Simulation summary

1. orthorhombic Pd8Sn2B (No. 71): r2SCAN DOS at the Fermi level (SOC included) 0.36 per eV per atom
2. orthorhombic Y3GeS2 (No. 71): r2SCAN ε_2^inter(0.5 eV) 8.9, ε_2^inter(0.75 eV) 4.8, ε_2^inter(1 eV) 3.2, ε_2^inter(1.25 eV) 3.4, ε_2^inter(1.5 eV) 3.9, ε_2^inter(2 eV) 7.1